Sn4Au3AgBa2 in P-4m2, tetragonal | DFT (r2SCAN) | average volume per atom 26.4 Å³/atom
PaPdLiTe3 in P21/m, monoclinic | r2SCAN+rVV10 | m_e* at 4° from [101] 5.1 m0 | effective mass of electrons along the crystallographic b axis 15 m0 | m_e* at 7° from [10−1] 31 m0
PdMgBa in P4/nmm, tetragonal | DFT (r2SCAN) | imaginary part of the dielectric constant due to interband transitions at 0.5 eV 55 | imaginary part of the dielectric constant due to interband transitions at 0.75 eV 40 | imaginary part of the dielectric constant due to interband transitions at 1 eV 37 | imaginary part of the dielectric constant due to interband transitions at 1.25 eV 28 | imaginary part of the dielectric constant due to interband transitions at 1.5 eV 19 | imaginary part of the dielectric constant due to interband transitions at 2 eV 10
VMg2O3 in P-3m1, trigonal | r2SCAN+U | B_0 172 GPa
FeCdK2Cl6 in P-1, triclinic | r2SCAN+U+rVV10 shifted to the HSE06 gap | index of refraction at 589 nm almost perpendicular to the ab-plane 1.82 | refractive index at 589 nm in a direction 24° from the b axis 1.82 | index of refraction at 589 nm along a principal axis tilted 24° from a 1.83
Pd2EuP2 in I4/mmm, tetragonal | DFT (r2SCAN) | d ln M/d ln V 0.03 | bulk modulus B 120 GPa
TaTiCa2N4 in P2/m, monoclinic | DFT (r2SCAN) | visible light transmittance of a 10 nm film 65 % | spectral width of the indefinite-permittivity range 0.00 eV | mean ε2 over 800–2500 nm (interband only, no Drude term) 0.42
LaSF in P-6m2, hexagonal | DFT (r2SCAN) | hull distance 70 meV per atom | E_coh 5.98 eV atom⁻¹ | calculated density 5.28 g cm⁻³ [measured: LaSF (tetragonal PbFCl type, P4/nmm): density 5.581 g/cm³ (X-ray density)]
HfMn2Tl3Te6 in C2/m, monoclinic | r2SCAN+rVV10 | mean atoms-in-molecules (AIM) charge on Tl 0.46 e | mean atoms-in-molecules (AIM) charge on Mn 1.01 e | mean atoms-in-molecules (AIM) charge on Hf 1.85 e | mean atoms-in-molecules (AIM) charge on Te -0.87 e
BeInPO4 in Pna21 | DFT (r2SCAN) | Be-site V_zz -0.082 ×10²¹ V/m² | (V_xx − V_yy)/V_zz at the Be site 0.59 | magnitude of e²qQ/h at the Be site 0.105 MHz | highest pure quadrupole resonance frequency of beryllium 0.055 MHz | In-site V_zz -7.76 ×10²¹ V/m² | (V_xx − V_yy)/V_zz at the In site 0.62
V3Nb3B4 in Amm2, orthorhombic | DFT (r2SCAN) | elastic tensor component C11 470 GPa | elastic tensor component C12 142 GPa | elastic tensor component C13 140 GPa | elastic tensor component C22 504 GPa | elastic tensor component C23 147 GPa | elastic tensor component C33 479 GPa
ScBa3Sb3 in P21/c, monoclinic | DFT (r2SCAN) | r2SCAN gap without SOC 1.32 eV
K2Te3 in Pnma, orthorhombic | r2SCAN+rVV10 | elastic tensor component C44 9.9 GPa | elastic tensor component C55 16.0 GPa | elastic tensor component C66 8.3 GPa
Hf2Pd3 in C2/m | DFT (r2SCAN) | mean ε2 over 800–2500 nm (interband only, no Drude term) 33
Al2MgY2 in P4/mbm, tetragonal | DFT (r2SCAN) | Y-site V_zz -5.86 ×10²¹ V/m² | (V_xx − V_yy)/V_zz at the Y site 0.48 | Mg-site V_zz 0.80 ×10²¹ V/m² | (V_xx − V_yy)/V_zz at the Mg site 0.00 | magnitude of e²qQ/h at the Mg site 3.87 MHz | highest pure quadrupole resonance frequency of magnesium 1.16 MHz
TlMgPuCl6 in P-31c | r2SCAN+U | electron occupation of the 3p subshell per chlorine atom 5.5 | occupied Cl 3p band center relative to the valence band maximum -2.78 eV